DFT results

PBEsol+DMFT gives Mo4IrCoSi2 (P-4m2) a largest screened d-shell local moment in the paramagnetic phase of 0.539 Bohr magnetons, a max. instantaneous d moment of 1.727 Bohr magnetons and a m*/m_band of 1.418.
PBEsol gives Ag2YGaGeO6 (C2) a strong-absorption edge at α = 10 × 10⁴ cm⁻¹ of 3.660 eV, a R(589 nm) of 15.25 %, an optical constant n at 589 nm of 2.282, a 589 nm extinction coefficient of 0.008, an optical constant n at 193 nm of 1.841 and a 193 nm extinction coefficient of 1.048.
AM05 gives LiCrS2 (C2/m) (1.5 GPa) a net magnetic moment μ of 0.00 μB/atom.
r²SCAN+D3(BJ) predicts that Hf3SSeTe4 (P3m1) ((0001) in-plane biaxial strain of +1.6%) has an out-of-plane strain ε⊥ for the (0001) orientation of -0.811 %.